gas-phase reaction HfCl4 + Si(OH)3(Si(OH)3) → Hf(Si(OH)3)Cl3 + SiCl(OH)3, second reactant: a molecular model of an oxygen vacancy, which is an Si-Si bond; surface modeled: silica / transition-state theory with Eckart tunneling on ωB97M-V//ωB97X-D3(BJ) (remark: not checked against measurements; the pair has a much lower bound form, so the molecule may stay on the site instead; another of the model's groups binds in the highest saddle, which may lie too low; a lower saddle may exist; the pair may be trapped as a complex) / log10 of the reaction probability per collision (100 °C, high-pressure limit): -13.3 / log10 of the reaction probability per collision (200 °C, high-pressure limit): -11.9 / log10 of the reaction probability per collision (300 °C, high-pressure limit): -11.0 / log10 of the reaction probability per collision (400 °C, high-pressure limit): -10.3
uncovered TiN(100) surface, reaction W(CO)6 → W(CO)5* + CO* (dissociative adsorption), 1.16 nm² cell / r²SCAN+rVV10 (remark: its electronic state is in doubt; the saddle covers only a later part of the step; the saddle may be that of another motion) / W-C distance at the transition state (a bond that the reaction breaks): 5.83 Å / lower bound on the transition state's imaginary frequency: 92 cm-1
m-ZrO₂, pair made of Al substituting for Zr and N substituting for O, charge +2, at a 3-fold site of O, C1 symmetry, atom: the defect's Al, with 4 O and 1 N as neighbours / r2SCAN / single-atom (Einstein) wavenumber (stiffest axis, with all other atoms held): 516 cm-1 / single-atom (Einstein) wavenumber (middle axis, with all other atoms held): 456 cm-1 / single-atom (Einstein) wavenumber (softest axis, with all other atoms held): 408 cm-1
thermal ALD of RuAl on Al-terminated RuAl(100) from RuCp2, then Al(N(CH3)2)3, then H2, doses: 10 Pa for 2 s then 100 Pa for 10 s then 100 Pa for 10 s, with 5 s purges / a mean-field microkinetic model on optB88-vdW//rev-vdW-DF2 (worse than guessing on published processes) (remark: this model missed its lab check; the model has no sink for the precursor's carbon, so any that stays limits growth; the cycles deposit an excess of the co-reactant's metal, with solid C favoured; the co-reactant alone keeps depositing its own metal) / net Ru growth per cycle (400 °C): 0.14 atoms/nm²
adsorbate-free W(100), one impact of a neutral 25 eV He atom, incident along the normal, on a line that passes 1.86 Å from W at the top and 1.91 Å from W at the top, slab at 0 K / RPBE on r²SCAN geometries (remark: not checked against measurements; one trajectory, not a mean) / lasting energy change (of the relaxed slab holding the He and whatever left it, at rest, over the untouched slab and the free projectile): 6.54 eV
aqueous cleavage of the Si-O bond of Si(OH)-O at a corner of the cube Si8O12, whose other corners bear H (a cluster model of SiO2) by F⁻, 3 further explicit waters, etchant at 1 mol/L, associative path / ωB97M-V/C-PCM//B3LYP-D4 (remark: this method missed its lab check; the change with temperature is unreliable) / log10 of the Eyring rate per bond in s⁻¹ (80 °C, 1 mol/L of etchant): 2.5
gaseous Zn(GeH3)Cl, name: chloro(germyl)zinc / G0W0@ωB97X-D3(BJ)//ωB97X-D3(BJ) / binding energy of occupied level 1 (counted from the highest, with levels of like energy grouped): 10.4 eV
a single Ni adatom at a B step (with a triangular microfacet) of Al(111) / transition-state theory on r²SCAN+rVV10 (remark: this method missed its lab check on barriers; the adatom is metastable, as it's lower once it enters or rearranges the surface; the prefactor is assumed, and may be tenfold off; only a scale, as the barrier is under 3 kT) / rate per path of descending the step by exchange (25 °C): 1.7e+12 s⁻¹ / rate per path of descending the step by exchange (100 °C): 2e+12 s⁻¹ / rate per path of descending the step by exchange (250 °C): 2.3e+12 s⁻¹ / rate per path of descending the step by exchange (400 °C): 2.5e+12 s⁻¹
GaN, pair made of P substituting for N and Be in an interstitial position, charge +1, spin 1/2, about Cs symmetry / r²SCAN on HSE06 geometries (remark: this charge is never the stable one) / net spin on all the Be atoms: 0.32 electrons / net spin on all the Ga atoms: 0.26 electrons / net spin on all the N atoms: 0.39 electrons / net spin on all the P atoms: 0.03 electrons
the gas-phase dissociative ionization e⁻ + Nb(O)H(OiPr)2 → NbO(OiPr)2⁺ + H + 2 e⁻ / PBE0-D3(BJ)//ωB97X-D3(BJ) (remark: not checked against measurements) / thermochemical threshold energy at 0 K: 9.87 eV
bare (110) surface of InAs, band of the In-Cl stretch of Cl bonded to In (one mode per cell) at the reacting site after the step HfCl4 → HfCl3* + Cl*, 1.6 nm² cell / r²SCAN+rVV10 (remark: not checked against measurements; noisy force constants; the product may have lower forms) / infrared intensity (per cell, field normal to the surface): 6.3 km/mol
non-crystalline TeO₂, reaction Te-O + HF → Te-F + H-O of one molecule with one Te-O bond, at one 1.99 Å bond picked as typical, with the attacked Te bonded to 4 O, and the leaving O to 2 Te at an angle of 126° to the bond / PBE0-D3(BJ) on r²SCAN+rVV10 geometries (remark: a learned potential made the glass) / calculated gap of the cell at Γ (before the molecule comes): 4.59 eV